| Compound | Symmetry | System | Method | Remark | Result |
|---|---|---|---|---|---|
| ordered Hg0.5Zn0.5Se0.25Te0.75 | P-4m2 | - | r²SCAN+D3(BJ)-ATM | - | calculated largest eigenvalue gap in the neighborhood of the Fermi level 0.232 eV; calculated energy of the lowest unoccupied state relative to the highest occupied state 0.232 eV |
| Ta2VO6 | P42/mnm | - | PBEsol+DMFT | not the ground state | calculated bandgap 2.17 eV |
| La2Pt5Zn5 | Pmmm | neutral Pt vacancy (next to 4 Pt and 4 Zn), 24-atom cell, from the pure elements | r²SCAN+SOC | - | energy of formation 1.84 eV |
| MoAl5 | C2/c | point defect Si_Mo, substituted fraction x = 1/6 | PET-OMAD-S (machine-learned potential) | - | substitution energy 2.84 eV |
| NiAs-type baria | - | - | DFT-HSE06 | - | V/N 20.4 Å³ per atom |
| TiIrO4 | I4_1md | - | SevenNet-0 (machine-learned potential) | - | formation enthalpy -1.88 eV/atom |
| NpOI | P4/nmm | sheet, 2 layers | rVV10+SOC | - | largest single-site spin moment (m_max) 3.604 μB; maximum absolute m_orb over all atomic sites 2.891 μB |
| Ti6IrPd | Pm-3 | point defect Pd_Ti^{0}, 32-atom host supercell, chemical potentials taken from the elemental phases | rev-vdW-DF2 | doubtful: it includes the strain energy of another functional's geometry | energy of formation -0.82 eV |
| FePt3Ni4 | Immm | - | SevenNet-0 (machine-learned potential) | - | bulk modulus B 210 GPa |
| URh2Ge2 (100) surface | P4/nmm | 6.2 Å thick film | DFT-PBEsol | not the ground state; doubtful: the cell's symmetry or starting geometry may have kept it from a lower structure | WF 4.15 eV |
| YFeCo3B | P6/mmm | point defect Al_B, substituted fraction x = 1/6 | DFT-r2SCAN | - | DOS within ~0.4 eV of EF 0.686 states/eV per atom; spin polarisation near the Fermi level -44.86 %; net magnetic moment of the simulation cell (spin only) 33.45 μB; largest single-site spin moment (m_max) 2.950 μB |
| K2OsO2F4 | C2/m | - | SevenNet-0 (machine-learned potential) | - | V/N 15.8 Å³ per atom |
| Sc2IrCrO8 | Cmmm | point defect V_O^{0} (next to 1 Ir and 2 Sc), 24-atom supercell | DFT-PBEsol | doubtful: the cell isn't fully relaxed | DOS within ~0.4 eV of EF 0.532 states/eV per atom; spin polarisation near the Fermi level 17.84 %; net magnetic moment of the simulation cell (spin only) 3.65 μB; largest single-site spin moment (m_max) 1.692 μB |
| Pt2Ni3Si2 | C2/m | - | DFT-PBEsol | - | DOS within ~0.4 eV of EF 0.549 states/eV per atom; G_Hill 68.85 GPa; Young's modulus (Voigt–Reuss–Hill average) 187.8 GPa; VRH Poisson's ratio 0.364; polycrystalline P-wave velocity 5.162 km/s; transverse elastic wave velocity in the polycrystal 2.387 km/s |
| CaCrF5 | C2/c | point defect In_Ca, substituted fraction x = 1/4 | DFT-PBEsol | - | net magnetic moment of the simulation cell (spin only) 13 μB; largest single-site spin moment (m_max) 2.655 μB |
| Cs2AuBr7 | I4/mmm | neutral Au interstitial, 30-atom cell | DFT-r2SCAN | - | calculated energy of the lowest unoccupied state relative to the highest occupied state 0.000 eV |
| Sr3CaO12 | C2 | - | DFT-HSE06 | - | ΔE_mix vs. Aea2 SrO3 and Aea2 CaO3 1.467 meV per atom |
| CaTi2O4 | Cmcm | point defect Te_Ti, substituted fraction x = 1/12 | DFT-r2SCAN | - | substitution energy 6.72 eV |
| ordered Rb0.5Li0.5Br (100) surface | Immm | 4.3 Å thick film | DFT-HSE06 | - | electron affinity (EA) 1.51 eV |
| Ga3PAs2 | C2 | - | vdW-DF-cx | doubtful: it includes the strain energy of another functional's geometry | formation enthalpy -0.33 eV/atom |
| ordered In0.5Al0.5As0.5Sb0.5 | P3m1 | - | DFT-PBEsol | - | V/N 28.5 Å³ per atom |
| Au4CuGa (010) surface | Cmmm | 5.4 Å thick film | DFT-PBEsol | - | surface energy γ 1.01 J m⁻² |
| Au5Ag6Ga | - | (001) surface slab, thickness ≈ 12 Å, indexed as {110} in the underlying tetragonal cell, Li substituted for the outermost Ag | DFT-PBEsol | doubtful | DOS within ~0.2 eV of EF 0.342 states/eV per atom |
| CaMg5As4 | P-3m1 | - | DFT-PBEsol | - | elastic Debye temperature θD 350.8 K |